Calculated properties

* TiSbSe4 [C2/m, #12], 2D sheet, 2L: r2SCAN-L work function 5.59 eV
* Ga3Cu2Sc3 [Cmcm, #63], tin-on-gallium substitution (10-fold site), substituted fraction x = 1/18: MACE-MPA-0 (machine-learned potential) substitution energy 0.37 eV
* Bi2Y2Ba2S [I4/mmm, #139]: BEEF-vdW (remark: doubtful: it includes the strain energy of another functional's geometry) ΔEf -1.18 eV atom⁻¹
* beta-iron disilicide, osmium-on-iron substitution (site 2 of 2), substituted fraction x = 1/8: HSE computed largest energy gap near the Fermi level 1.449 eV, computed E_LUMO − E_HOMO 1.449 eV; vs observed: undoped FeSi2 (β, Cmce): band gap 0.85 eV (direct, approximate)